Compound & Symmetry & Case & Functional & Result & experiment \\
\hline
Fe$_3$CoKO$_7$ & P3 & - & r2SCAN linear response, mean field & T_N^MFA (linear response) 1686 K & - \\
FeTe (iron telluride) & Cmme & - & r2SCAN linear response, mean field & T_N^MFA (linear response) 1309 K & - \\
NiAs-type manganese selenide & P6$_3$/mmc & transition: Néel & PBE+U linear response, mean field & T_N^MFA (linear response) 386 K & - \\
FeAgSe$_2$ & Pna2$_1$ & transition: Néel & r2SCAN linear response, mean field & T_N^MFA (linear response) 1306 K & - \\
CaCr3O4 & Pm-3n & transition: Néel & r2SCAN linear response, mean field & T_N^MFA (linear response) 836 K & - \\
perovskite KNiF3 & Pm-3m & transition: Néel & r2SCAN+U linear response & T_N^MFA (linear response) 273 K; θ$_{CW}$ (linear response) -282 K; energy width of the spin-wave dispersion from a linear-response (LR) calculation 73 meV; magnon velocity from linear response 25.8 km s⁻¹ & Curie-Weiss temperature = -851 K (fit above 650 K) \\
MgNiTc2O6 & R32 & transition: Néel & r2SCAN linear response & T_N^MFA (linear response) 675 K; θ$_{CW}$ (linear response) -609 K; energy width of the spin-wave dispersion from a linear-response (LR) calculation 171 meV; magnon velocity from linear response 48.8 km s⁻¹ & - \\
Fe$_2$Ca$_3$O$_5$Br$_2$ & Imm2 & - & r2SCAN linear response, mean field & T_N^MFA (linear response) 1249 K & - \\
CoVAs & Pnma & - & r2SCAN linear response, mean field & T_N^MFA (linear response) 857 K & - \\
Cu$_2$CsF$_7$ & P4/mmm & transition: Néel & PBE+U linear response, mean field & T_N^MFA (linear response) 1010 K & - \\
FeNi$_2$LiO$_4$ & I$\bar{4}$m2 & - & r2SCAN linear response & T_N^MFA (linear response) 641 K & - \\
Ni$_3$Li$_4$O$_3$F$_4$ & I4/mmm & transition: Néel & r2SCAN+U linear response & T_N^MFA (linear response) 383 K; θ$_{CW}$ (linear response) -312 K; energy width of the spin-wave dispersion from a linear-response (LR) calculation 114 meV; magnon velocity from linear response 39.6 km s⁻¹ & - \\